1. Y5Rh2Au (space group I4/mcm): r2SCAN meta-GGA (remark: metallic, and in good metals electrons carry most of the heat) bulk over shear modulus 4.03, longitudinal sound speed 3.68 km/s, transverse sound speed 1.59 km/s, mean sound speed 1.79 km/s, Debye temperature 184 K, minimum lattice thermal conductivity 0.45 W/(m K)
2. C18H12AuS12 (space group P-1): r²SCAN+rVV10 (remark: metallic, and in good metals electrons carry most of the heat) bulk over shear modulus 1.75, longitudinal sound speed 3.71 km/s, transverse sound speed 2.12 km/s, mean sound speed 2.35 km/s, Debye temperature 301 K, minimum lattice thermal conductivity 0.82 W/(m K)
3. KUO2(NO3)3 (space group C2/c, No. 15): r2SCAN meta-GGA bulk over shear modulus 3.09, longitudinal sound speed 2.41 km/s, transverse sound speed 1.15 km/s, mean sound speed 1.29 km/s, Debye temperature 158 K, minimum lattice thermal conductivity 0.44 W/(m K)
4. Mg2FeMoO6 (space group P1, No. 1): r²SCAN+U bulk over shear modulus 2.33, longitudinal sound speed 6.91 km/s, transverse sound speed 3.61 km/s, mean sound speed 4.04 km/s, Debye temperature 547 K, minimum lattice thermal conductivity 1.6 W/(m K)
5. Zr2Cr3Mn (space group C2/m, No. 12): r2SCAN meta-GGA (remark: metallic, and in good metals electrons carry most of the heat) bulk over shear modulus 1.43, longitudinal sound speed 5.24 km/s, transverse sound speed 3.15 km/s, mean sound speed 3.49 km/s, Debye temperature 407 K, minimum lattice thermal conductivity 0.99 W/(m K)
6. Ca2AgZn2 (space group C2/c, No. 15): r2SCAN meta-GGA (remark: metallic, and in good metals electrons carry most of the heat) bulk over shear modulus 3.00, longitudinal sound speed 3.72 km/s, transverse sound speed 1.79 km/s, mean sound speed 2.01 km/s, Debye temperature 210 K, minimum lattice thermal conductivity 0.50 W/(m K)
7. MgRu2O6 (space group P321): r2SCAN meta-GGA bulk over shear modulus 1.79, longitudinal sound speed 8.08 km/s, transverse sound speed 4.57 km/s, mean sound speed 5.08 km/s, Debye temperature 699 K, minimum lattice thermal conductivity 2.0 W/(m K)
8. NaGe3P3 (space group Pmc2_1, No. 26): r2SCAN meta-GGA bulk over shear modulus 1.62, longitudinal sound speed 4.15 km/s, transverse sound speed 2.41 km/s, mean sound speed 2.68 km/s, Debye temperature 281 K, minimum lattice thermal conductivity 0.62 W/(m K)
9. La3Mg3PtIn2 (space group P-62m): r2SCAN meta-GGA (remark: metallic, and in good metals electrons carry most of the heat) bulk over shear modulus 2.28, longitudinal sound speed 3.68 km/s, transverse sound speed 1.94 km/s, mean sound speed 2.17 km/s, Debye temperature 215 K, minimum lattice thermal conductivity 0.47 W/(m K)
10. silver aluminate (space group Pna2_1, No. 33): r2SCAN meta-GGA bulk over shear modulus 3.81, longitudinal sound speed 5.50 km/s, transverse sound speed 2.42 km/s, mean sound speed 2.74 km/s, Debye temperature 349 K, minimum lattice thermal conductivity 1.1 W/(m K)
11. TiZnBi (space group I4/mmm, No. 139): r2SCAN meta-GGA (remark: metallic, and in good metals electrons carry most of the heat) bulk over shear modulus 1.70, longitudinal sound speed 3.82 km/s, transverse sound speed 2.19 km/s, mean sound speed 2.44 km/s, Debye temperature 265 K, minimum lattice thermal conductivity 0.61 W/(m K)
12. AgBSe2 (space group P2_1, No. 4): r²SCAN+rVV10 bulk over shear modulus 1.83, longitudinal sound speed 2.93 km/s, transverse sound speed 1.65 km/s, mean sound speed 1.83 km/s, Debye temperature 197 K, minimum lattice thermal conductivity 0.45 W/(m K)
13. chalcopyrite-type zinc silicon phosphide: r2SCAN meta-GGA bulk over shear modulus 1.56, longitudinal sound speed 7.13 km/s, transverse sound speed 4.19 km/s, mean sound speed 4.65 km/s, Debye temperature 519 K, minimum lattice thermal conductivity 1.2 W/(m K) [experiment: Debye temperature 445.2 K (calorimetric, extrapolated to 0 K)]
14. Ca2InMoO6 (space group P2_1/c, No. 14): r²SCAN+U bulk over shear modulus 2.15, longitudinal sound speed 7.07 km/s, transverse sound speed 3.79 km/s, mean sound speed 4.23 km/s, Debye temperature 545 K, minimum lattice thermal conductivity 1.5 W/(m K)
15. SrLa4Zn5 (space group P4/mmm, No. 123): r2SCAN meta-GGA (remark: metallic, and in good metals electrons carry most of the heat) bulk over shear modulus 1.71, longitudinal sound speed 3.62 km/s, transverse sound speed 2.08 km/s, mean sound speed 2.31 km/s, Debye temperature 229 K, minimum lattice thermal conductivity 0.48 W/(m K)
16. perovskite YRuO3: r2SCAN meta-GGA bulk over shear modulus 2.62, longitudinal sound speed 6.68 km/s, transverse sound speed 3.36 km/s, mean sound speed 3.77 km/s, Debye temperature 498 K, minimum lattice thermal conductivity 1.5 W/(m K)
17. Ca5Mg4Ag (space group P4/mmm, No. 123): r2SCAN meta-GGA (remark: metallic, and in good metals electrons carry most of the heat) bulk over shear modulus 2.02, longitudinal sound speed 4.59 km/s, transverse sound speed 2.51 km/s, mean sound speed 2.80 km/s, Debye temperature 268 K, minimum lattice thermal conductivity 0.55 W/(m K)
18. C12H21NO (space group P2_1, No. 4): r²SCAN+rVV10 bulk over shear modulus 1.70, longitudinal sound speed 4.12 km/s, transverse sound speed 2.37 km/s, mean sound speed 2.63 km/s, Debye temperature 398 K, minimum lattice thermal conductivity 1.3 W/(m K)
19. VPd6Cu (space group P4/mmm, No. 123): r2SCAN meta-GGA (remark: metallic, and in good metals electrons carry most of the heat) bulk over shear modulus 2.81, longitudinal sound speed 4.96 km/s, transverse sound speed 2.44 km/s, mean sound speed 2.74 km/s, Debye temperature 336 K, minimum lattice thermal conductivity 0.93 W/(m K)
20. Co2Ni9Zn (space group P4/mmm, No. 123): r2SCAN meta-GGA (remark: metallic, and in good metals electrons carry most of the heat) bulk over shear modulus 2.16, longitudinal sound speed 6.05 km/s, transverse sound speed 3.24 km/s, mean sound speed 3.62 km/s, Debye temperature 488 K, minimum lattice thermal conductivity 1.4 W/(m K)
21. Y6SiP2Te3 (space group C2/m, No. 12): r²SCAN+rVV10 (remark: metallic, and in good metals electrons carry most of the heat) bulk over shear modulus 1.52, longitudinal sound speed 5.14 km/s, transverse sound speed 3.04 km/s, mean sound speed 3.37 km/s, Debye temperature 338 K, minimum lattice thermal conductivity 0.71 W/(m K)
22. BaNbO2N (space group P4mm): r2SCAN meta-GGA bulk over shear modulus 1.58, longitudinal sound speed 5.55 km/s, transverse sound speed 3.25 km/s, mean sound speed 3.60 km/s, Debye temperature 438 K, minimum lattice thermal conductivity 1.1 W/(m K)
23. NbCo2Zn (space group Fm-3m, No. 225): r2SCAN meta-GGA (remark: metallic, and in good metals electrons carry most of the heat) bulk over shear modulus 1.80, longitudinal sound speed 5.94 km/s, transverse sound speed 3.36 km/s, mean sound speed 3.73 km/s, Debye temperature 473 K, minimum lattice thermal conductivity 1.3 W/(m K)
24. BiScIn2S6 (space group P21/m): r²SCAN+rVV10 bulk over shear modulus 1.99, longitudinal sound speed 3.69 km/s, transverse sound speed 2.03 km/s, mean sound speed 2.26 km/s, Debye temperature 231 K, minimum lattice thermal conductivity 0.51 W/(m K)
25. Sc2Co2Ge (space group C2/c): r2SCAN meta-GGA (remark: metallic, and in good metals electrons carry most of the heat) bulk over shear modulus 2.29, longitudinal sound speed 5.54 km/s, transverse sound speed 2.91 km/s, mean sound speed 3.26 km/s, Debye temperature 387 K, minimum lattice thermal conductivity 1.0 W/(m K)
26. Zr4PdGe (space group P4/mcc): r2SCAN meta-GGA (remark: metallic, and in good metals electrons carry most of the heat) bulk over shear modulus 2.55, longitudinal sound speed 5.10 km/s, transverse sound speed 2.59 km/s, mean sound speed 2.90 km/s, Debye temperature 317 K, minimum lattice thermal conductivity 0.77 W/(m K)
27. Fe3Co4Rh (space group P4/mmm, No. 123): r2SCAN meta-GGA (remark: metallic, and in good metals electrons carry most of the heat) bulk over shear modulus 2.12, longitudinal sound speed 6.06 km/s, transverse sound speed 3.26 km/s, mean sound speed 3.64 km/s, Debye temperature 477 K, minimum lattice thermal conductivity 1.4 W/(m K)
28. Cu6CoF12 (space group P-1): r²SCAN+U (remark: metallic, and in good metals electrons carry most of the heat) bulk over shear modulus 3.24, longitudinal sound speed 4.70 km/s, transverse sound speed 2.20 km/s, mean sound speed 2.47 km/s, Debye temperature 325 K, minimum lattice thermal conductivity 0.98 W/(m K)
29. zircon-type YAsO4 (space group I41/amd): r2SCAN meta-GGA bulk over shear modulus 2.34, longitudinal sound speed 6.75 km/s, transverse sound speed 3.52 km/s, mean sound speed 3.94 km/s, Debye temperature 497 K, minimum lattice thermal conductivity 1.4 W/(m K)
30. GeIrSe4 (space group C2/m, No. 12): r²SCAN+rVV10 (remark: metallic, and in good metals electrons carry most of the heat) bulk over shear modulus 2.78, longitudinal sound speed 3.15 km/s, transverse sound speed 1.56 km/s, mean sound speed 1.75 km/s, Debye temperature 187 K, minimum lattice thermal conductivity 0.45 W/(m K)
31. Sc3ZrZn4 (space group P4/mmm, No. 123): r2SCAN meta-GGA (remark: metallic, and in good metals electrons carry most of the heat) bulk over shear modulus 1.78, longitudinal sound speed 5.33 km/s, transverse sound speed 3.02 km/s, mean sound speed 3.36 km/s, Debye temperature 379 K, minimum lattice thermal conductivity 0.91 W/(m K)
32. CaFeRuAs2 (space group I-4m2, No. 119): r2SCAN meta-GGA (remark: metallic, and in good metals electrons carry most of the heat) bulk over shear modulus 3.73, longitudinal sound speed 4.17 km/s, transverse sound speed 1.85 km/s, mean sound speed 2.09 km/s, Debye temperature 235 K, minimum lattice thermal conductivity 0.63 W/(m K)